Calculated properties

[RPBE + defect scattering theory] nickel monoaluminide (NiAl) (Pm-3m, #221), substitutional chromium impurity at the nickel site (remark: not checked against measurements; the functionals differ widely): Δρ0/c in the dilute limit = 10.1 μΩ cm per at.%
[transition-state theory on HSE06-D3(BJ)//r²SCAN+rVV10] non-crystalline SiO2 with 4.1 surface OH groups per square nanometer, H2 adsorbed on a full inhibitor layer of pivalic acid (bound by tBuCOOH + OH* → C5H9O2* + H2O; 2.8 per nm²), 1.45 nm² cell (remark: r2SCAN+rVV10 missed its lab check on layers' densities and losses; one patch of a glass that a learned potential made; the slab has a lower form): activation energy of non-dissociative desorption at 250 °C (Arrhenius) = 0.04 eV, log10 of the rate coefficient for molecular desorption in s⁻¹ at 150 °C = 12.1, log10 of the rate coefficient for molecular desorption in s⁻¹ at 250 °C = 12.2, log10 of the rate coefficient for molecular desorption in s⁻¹ at 350 °C = 12.3, log10 of the rate coefficient for molecular desorption in s⁻¹ at 450 °C = 12.3
[HSE06] alpha-gallium(III) nitride, substitutional manganese impurity at the gallium site, net spin 4 μB at charge 0 and 5 μB at charge -1: (−/0) thermodynamic transition level above the valence band edge = 1.61 eV, (−/0) thermodynamic transition level below the conduction band edge = 1.60 eV [expt.: GaN (P63mc): defect level above the valence band = 1.8 eV (for Mn, acceptor ionization energy), defect level below the conduction band = 1.9 eV (film, for Mn, acceptor, optical threshold, approximate, optical absorption)]
[optB88-vdW on rev-vdW-DF2 geometries] clean TiO2 anatase (101), ordered monolayer of the phosphonic acid C12H27O3P (R-PO(OH)2 → RPO3H* + H*, R = dodecyl, H* on a surface anion) (remark: not checked against measurements; a small difference, which magnifies errors; at one density or more, protons moved, so the layer isn't quite the equation's product): differential reaction energy per molecule from 3.45 to 5.17 molecules/nm² (negative = favorable) = -2.9 eV